First-principles data

When Cu4CdS5 in I-4 (at the lattice parameters of MnCu4S5) is calculated with BEEF-vdW, the density of states within about 0.2 eV of the Fermi level is 0.730 states/eV per atom.
When NbHf5C3 in P31m is calculated with optB86b-vdW, the density of states within about 0.2 eV of the Fermi level is 0.807 states/eV per atom.
We ran r2SCAN+rVV10 on SnSiC3 in R3m and found that its density of states within about 0.2 eV of the Fermi level is 0.125 states/eV per atom.
When Sn2Ga3PdLi3 in P-62m is calculated with PBEsol (remark: doubtful), the density of states within about 0.2 eV of the Fermi level is 0.331 states/eV per atom.
We ran WC on Fe4CrV in F-43m (remark: doubtful) and found that its density of states within about 0.2 eV of the Fermi level is 1.173 states/eV per atom, its spin polarisation near the Fermi level is 4.14 % and its largest spin moment on one atom is 2.460 μB.
We ran r²SCAN on NbCrCN in C2/m and found that its density of states within about 0.2 eV of the Fermi level is 0.290 states/eV per atom, its spin polarisation near the Fermi level is -21.53 % and its largest spin moment on one atom is 2.588 μB.
We ran PBEsol on Au3In in Pmmn (+1.5% biaxial strain in the (001) plane) and found that its density of states within about 0.2 eV of the Fermi level is 0.327 states/eV per atom and its mean in-plane stress, positive in tension is 1.693 GPa.
We ran TASK on Cu7Ag in P-6m2 (+0.75% biaxial strain in the (10-10) plane) and found that its density of states within about 0.2 eV of the Fermi level is 0.308 states/eV per atom.
We ran BEEF-vdW on Ni3Rh2 in Immm and found that its density of states within about 0.2 eV of the Fermi level is 1.688 states/eV per atom, its spin polarisation near the Fermi level is -15.11 % and its largest spin moment on one atom is 0.661 μB.
We ran PBEsol on A15 IrV3 in Pm-3n (biaxially strained by +2.4% in the (110) plane) (remark: doubtful) and found that its density of states within about 0.2 eV of the Fermi level is 0.757 states/eV per atom.
We ran r²SCAN on Cu2Pt3Ba in P6/mmm and found that its density of states within about 0.2 eV of the Fermi level is 0.455 states/eV per atom.
We ran r²SCAN on SnAgY in P63mc ((0001) plane strained biaxially by +3.6%, remaining dimensions unchanged) and found that its density of states within about 0.2 eV of the Fermi level is 0.147 states/eV per atom, its energy relative to the unstrained cell is 36.78 meV/atom and its mean in-plane stress, positive in tension is 6.279 GPa.
We ran LDA on rock-salt CdTe in Fm-3m (-1.5% biaxial strain in the (110) plane) and found that its density of states within about 0.2 eV of the Fermi level is 0.491 states/eV per atom and its mean Fermi velocity is 5.784 10⁵ m/s.
We ran WC on PtFe7 in Cmmm and found that its density of states within about 0.2 eV of the Fermi level is 0.886 states/eV per atom, its spin polarisation near the Fermi level is 6.54 % and its largest spin moment on one atom is 2.674 μB.
When Co3Mo in P-6m2 is calculated with rVV10, the density of states within about 0.2 eV of the Fermi level is 1.140 states/eV per atom, the mean Fermi velocity is 2.881 10⁵ m/s, the spin polarisation near the Fermi level is -33.24 %, the largest spin moment on one atom is 1.696 μB, the magnetocrystalline anisotropy (positive for an easy axis) is 0.102 meV/atom and the magnetocrystalline anisotropy per volume (positive for an easy axis) is 1.314 MJ/m³.
We ran BEEF-vdW on Al6NiRh3 in Amm2 (P = 4 GPa) and found that its density of states within about 0.2 eV of the Fermi level is 0.443 states/eV per atom.